{"formula": "bare W(110) surface", "case": "reaction C5H13O2Si* + H2 → C5H14O2Si + H* at a full inhibitor layer of trimethoxy(propyl)silane (bound by Si(nPr)(OMe)3 → SiC5H13O2* + CH2O* + ½ H2; 2.0 per nm²), 10 Pa gas pressure, 1.48 nm² cell", "xc": "transition-state theory on rev-vdW-DF2//r2SCAN+rVV10", "remark": "r2SCAN+rVV10 missed its lab check on layers' densities and losses; a higher saddle may lie on the way; the reference surface relaxed to a lower form", "log10(k/s⁻¹) from the adsorbed state at 250 °C": 8.7, "base-10 logarithm of the reverse rate coefficient in s⁻¹ at 250 °C": 12.4, "log10 of the probability of reaction per gas-surface collision at 250 °C": -6.1}
{"formula": "model native oxide of W: a-WO3, 4.1 OH nm⁻²", "case": "reaction [C2H5O]* + MoO2Cl2 → Cl* + [C2H5O]MoO2Cl at a full inhibitor layer of ethanol (bound by EtOH + OH* → C2H5O* + H2O; 3.4 per nm²), less one molecule per cell,, 10 Pa gas pressure, 1.46 nm² cell", "xc": "transition-state theory on optB88-vdW//r2SCAN+rVV10", "remark": "not checked against measurements; from a constrained structure, not a true saddle; one patch of a glass that a learned potential made; the true top may be higher; with estimated vibrations", "log10(k/s⁻¹) from the adsorbed state at 400 °C": 5.2}
{"formula": "a-SiO2 with an OH site density of 4.1 sites/nm²", "case": "reaction O-[C6H15Si]* + MoCl5 → O-MoCl4* + [C6H15Si]Cl at a full inhibitor layer of (tert-butyl)(dimethylamino)dimethylsilane (bound by SiMe2(tBu)(NMe2) + H* → SiC6H15* + C2H7N; 2.1 per nm²), 10 Pa gas pressure, 1.45 nm² cell", "xc": "transition-state theory on optB88-vdW//r2SCAN+rVV10", "remark": "not checked against measurements; a higher saddle may lie on the way; one patch of a glass that a learned potential made; the slab has a lower form; with estimated vibrations", "log10(k/s⁻¹) from the adsorbed state at 400 °C": -11.5}
{"formula": "non-crystalline Si3N4 with 4.3 surface NH2 and 4.3 surface NH per square nanometer", "case": "reaction Mo(cht)(CO)3 → Mo(cht)(CO)2* + CO (Mo(cht)(CO)3 = tricarbonyl(cycloheptatriene)molybdenum) at a full inhibitor layer of acetylacetone (enol) (bound by Hacac + NH2* → C5H7O2* + NH3; 3.4 per nm²), 10 Pa gas pressure, 1.16 nm² cell", "xc": "transition-state theory on rev-vdW-DF2//r2SCAN+rVV10", "remark": "not checked against measurements; from a constrained structure, not a true saddle; its edge-sharing tetrahedra may be unusually reactive; one patch of a glass that a learned potential made; the slab has a lower form; with estimated vibrations", "log10(k/s⁻¹) from the adsorbed state at 250 °C": -49.9}
{"formula": "bare Ru(0001)", "case": "reaction RuO4 → RuO3* + O* at a full inhibitor layer of hexanethiol (bound by HexSH → C6H13S* + ½ H2; 5.7 per nm²), 1.57 nm² cell, gas at 10 Pa", "xc": "transition-state theory on rev-vdW-DF2//r2SCAN+rVV10", "remark": "not checked against measurements; each molecule is taken to wait as the bound ion; from a constrained structure, not a true saddle; other bonds change too; the adsorbed precursor is ionized, so this holds only at about one per cell; the inhibitors move aside, over an unknown barrier; the top may be a constrained point on the way into the layer; with estimated vibrations", "log10(k/s⁻¹) from the adsorbed state at 250 °C": -0.8}
{"formula": "native oxide of molybdenum, modeled as amorphous MoO3 with 4.1 OH per nm²", "case": "reaction hexyne → C6H10* (in which its C bonds to the surface's O; hexyne = 3-hexyne), 10 Pa gas pressure, 1.46 nm² cell", "xc": "transition-state theory on optB88-vdW//r2SCAN+rVV10", "remark": "r2SCAN+rVV10 missed its lab check on sticking probabilities; one patch of a glass that a learned potential made; the path was followed in a higher electronic state; with estimated vibrations", "log10(k/s⁻¹) from the adsorbed state at 250 °C": 2.6}
{"formula": "bare Cu(111) surface", "case": "reaction [C4H9S]* + Hf(NEtMe)4 → NEtMe* + [C4H9S]Hf(NEtMe)3* (Hf(NEtMe)4 = tetrakis(ethylmethylamido)hafnium) at a full inhibitor layer of butanethiol (bound by BuSH → C4H9S* + ½ H2; 6.1 per nm²), 10 Pa gas pressure, 1.48 nm² cell", "xc": "transition-state theory on rev-vdW-DF2//r2SCAN+rVV10", "remark": "not checked against measurements; a higher saddle may lie on the way; a surface atom is drawn up, over an unknown barrier; an inhibitor lifts off the surface, over an unknown barrier; from a constrained structure, not a true saddle; with estimated vibrations", "log10(k/s⁻¹) from the adsorbed state at 250 °C": -7.9}
{"formula": "bare Pt(111)", "case": "reaction Hf(NMe2)4 → C8H23HfN4* + H* (by C-H scission; Hf(NMe2)4 = tetrakis(dimethylamido)hafnium) at a full inhibitor layer of acetylacetone (enol) (bound by Hacac → C5H7O2* + ½ H2; 2.4 per nm²), 1.67 nm² cell, gas at 10 Pa", "xc": "transition-state theory on optB88-vdW//r2SCAN+rVV10", "remark": "not checked against measurements; with estimated vibrations", "log10(k/s⁻¹) from the adsorbed state at 250 °C": 7.7}
{"formula": "a-Al2O3 with an OH site density of 7.2 sites/nm²", "case": "reaction C3H9Si* + H2O → C3H10OSi + H* at a full inhibitor layer of (dimethylamino)trimethylsilane (bound by SiMe3(NMe2) + H* → SiC3H9* + C2H7N; 2.7 per nm²), 10 Pa gas pressure, 1.11 nm² cell", "xc": "transition-state theory on optB88-vdW//r2SCAN+rVV10", "remark": "r2SCAN+rVV10 missed its lab check on layers' densities and losses; a higher saddle may lie on the way; a lower path may exist; one patch of a glass that a learned potential made; the slab has a lower form; with estimated vibrations", "log10(k/s⁻¹) from the adsorbed state at 250 °C": -3.4}
{"formula": "pristine TiN(100)", "case": "reaction [C6H13S]* + Ru(EtCp)2 → EtCp* + [C6H13S]Ru(EtCp) (Ru(EtCp)2 = bis(ethylcyclopentadienyl)ruthenium) at a full inhibitor layer of hexanethiol (bound by HexSH → C6H13S* + ½ H2; 5.6 per nm²), 10 Pa gas pressure, 1.78 nm² cell", "xc": "transition-state theory on optB88-vdW//r2SCAN+rVV10", "remark": "not checked against measurements; a surface atom is drawn up, over an unknown barrier; from a constrained structure, not a true saddle; its electronic state is in doubt; with estimated vibrations", "log10(k/s⁻¹) from the adsorbed state at 250 °C": -88.9}
{"formula": "a-HfO2 with an OH site density of 6.7 sites/nm²", "case": "reaction O-[C6H11]* + HfCp(NMe2)3 → O-Hf(C5H5)(NMe2)2* + [C6H11]NMe2 (HfCp(NMe2)3 = (cyclopentadienyl)tris(dimethylamido)hafnium) at a full inhibitor layer of 3-hexyne (bound by hexyne + H* → C6H11*; 2.5 per nm²), less one molecule per cell,, 10 Pa gas pressure, 1.19 nm² cell", "xc": "transition-state theory on optB88-vdW//r2SCAN+rVV10", "remark": "not checked against measurements; an unconfirmed saddle; one patch of a glass that a learned potential made; with estimated vibrations", "log10(k/s⁻¹) from the adsorbed state at 250 °C": -3.8}
{"formula": "amorphous Ta2O5 with 4.7 OH per nm²", "case": "reaction RuCpEt(CO)2 → Ru(C5H5)Et(CO)* + CO (RuCpEt(CO)2 = dicarbonyl(cyclopentadienyl)(ethyl)ruthenium), 1.27 nm² cell, gas at 10 Pa", "xc": "transition-state theory on rev-vdW-DF2//r2SCAN+rVV10", "remark": "this method missed its lab check on sticking probabilities; one patch of a glass that a learned potential made; the saddle may be that of another motion; the slab has a lower form; with estimated vibrations", "log10(k/s⁻¹) from the adsorbed state at 250 °C": -8.7}
{"formula": "Cu2O(100) with 5.6 bridging OH/nm² (model of native copper oxide)", "case": "reaction O-[C4H12NSi]* + Hf(NMe2)4 → O-Hf(NMe2)3* + [C4H12NSi]NMe2 (Hf(NMe2)4 = tetrakis(dimethylamido)hafnium) at a full inhibitor layer of bis(dimethylamino)dimethylsilane (bound by SiMe2(NMe2)2 + H* → SiC4H12N* + C2H7N; 1.4 per nm²), less one molecule per cell,, 10 Pa gas pressure, 1.43 nm² cell", "xc": "transition-state theory on optB88-vdW//r2SCAN+rVV10", "remark": "not checked against measurements; with estimated vibrations", "log10(k/s⁻¹) from the adsorbed state at 250 °C": -5.7}
{"formula": "bare Co(0001)", "case": "reaction MoO2Cl2 → MoO2Cl* + Cl* at a full inhibitor layer of acetic acid (bound by AcOH → C2H3O2* + ½ H2; 6.8 per nm²), 1.47 nm² cell, gas at 10 Pa", "xc": "transition-state theory on rev-vdW-DF2//r2SCAN+rVV10", "remark": "not checked against measurements; from a constrained structure, not a true saddle; the adsorbed precursor is ionized, so this holds only at about one per cell; the top may be a constrained point on the way into the layer; with estimated vibrations", "log10(k/s⁻¹) from the adsorbed state at 400 °C": 3.1}
{"formula": "bare Mo(110)", "case": "reaction GaMe3 → GaMe2* + Me* (GaMe3 = trimethylgallium) at a full inhibitor layer of aniline (bound by aniline → C6H6N* + ½ H2; 2.6 per nm²), 1.54 nm² cell, gas at 10 Pa", "xc": "transition-state theory on optB88-vdW//r2SCAN+rVV10", "remark": "not checked against measurements; an unconfirmed saddle; its electronic state is in doubt; the inhibitors move aside, over an unknown barrier; with estimated vibrations", "log10(k/s⁻¹) from the adsorbed state at 250 °C": -8.0}
{"formula": "amorphous InGaZnO4 with 6.9 OH per nm²", "case": "reaction HfCl4 → HfCl3* + Cl* at a full inhibitor layer of (dimethylamino)trimethylsilane (bound by SiMe3(NMe2) + H* → SiC3H9* + C2H7N; 3.4 per nm²), 1.16 nm² cell, gas at 10 Pa", "xc": "transition-state theory on ωB97M-V//r2SCAN+rVV10", "remark": "not checked against measurements; from a constrained structure, not a true saddle; one patch of a glass that a learned potential made; the slab has a lower form; with estimated vibrations", "log10(k/s⁻¹) from the adsorbed state at 250 °C": 0.5}